Calculated properties

Within r2SCAN+rVV10, the reaction O-H* + Si(NMe2)4 → O-Si(NMe2)3* + HNMe2 (first ligand exchange) on α-cristobalite SiO2(101) with 4.9 single silanols per nm² (1.63 nm² cell) (remark: this method missed its lab check on barriers) is found to have an activation barrier (from the adsorbed state) of 0.82 eV, a transition-state energy (relative to the separated reactants) of -0.19 eV, a reverse barrier (from the adsorbed products) of 1.44 eV and an overall barrier (largest rise from any state to a later one, desorption included) of 0.82 eV.